formula & space group & functional & remark & reaction energy for release of solid selenium [eV per Se atom] \\
\hline
rhombohedral AlNaGe2Se2 & R3m, no. 160 & r2SCAN+rVV10 & the crystal is unstable & 0.15 \\